Calculated properties

We ran HSE06 on a N substitutional on O next to a Ge substitutional on In (NO–GeIn) in cubic In2O3 (charge +3, spin 1/2, on the In site with 6 O at a mean 2.19 Å, about C1 symmetry, nucleus: In with 6 O at 2.11 to 2.30 Å, 3.21 Å from the atom with the most spin) (remark: the isotropic part lacks core polarization) and found that its principal ¹¹⁵In hyperfine coupling constant of smallest magnitude is 57.1 MHz, its A(¹¹⁵In) principal value (second largest in magnitude) is 57.6 MHz and its largest-magnitude principal component of the indium-115 hyperfine interaction is 78.5 MHz. When Cr on Ga's site in InGaZnO4 (P2/m) (Ga and Zn ordered in rows, charge 0, spin 3/2, about Cs symmetry, nucleus: In with 6 O at 2.15 to 2.21 Å, 3.63 Å from the atom with the most spin, mean of 2 alike) is calculated with HSE06 (remark: the isotropic part lacks core polarization), the principal ¹¹⁵In hyperfine coupling constant of smallest magnitude is 14.0 MHz, the A(¹¹⁵In) principal value (second largest in magnitude) is 14.1 MHz and the largest-magnitude principal component of the indium-115 hyperfine interaction is 16.5 MHz.